First-principles data

HfZrTaO₆ in P3m1, strained +1.12% in shear between [112̄0] and [0001] / PBE / density of states within about 0.2 eV of the Fermi energy: 0.684 states/eV per atom / strain energy: 0.458 meV per atom / shearing stress: 1.280 GPa
Li4Pd2AgAl in R-3m / PBEsol / density of states within about 0.2 eV of the Fermi energy: 0.318 states/eV per atom
Sn₈SiC in Imm2 / PBE / density of states within about 0.2 eV of the Fermi energy: 0.231 states/eV per atom
MnNbGe₂ in P2₁ / r2SCAN / density of states within about 0.2 eV of the Fermi energy: 0.517 states/eV per atom / near-E_F spin polarization: -0.43 % / largest atomic spin magnetic moment: 3.073 μB
YAu₂Tl in Fm3̄m, under an applied pressure of 0.5 GPa / PBEsol / density of states within about 0.2 eV of the Fermi energy: 0.423 states/eV per atom / average band velocity magnitude at E_F: 8.793 10⁵ m/s
TiRuSi₂ in P4/mmm / LDA / density of states within about 0.2 eV of the Fermi energy: 0.580 states/eV per atom / average band velocity magnitude at E_F: 4.618 10⁵ m/s
Pd₂Au in P6₃/mmc, under an applied pressure of 6 GPa / PBEsol / density of states within about 0.2 eV of the Fermi energy: 1.327 states/eV per atom
TaNbRu₂ in P4/mmm / r2SCAN / density of states within about 0.2 eV of the Fermi energy: 0.812 states/eV per atom / average band velocity magnitude at E_F: 4.187 10⁵ m/s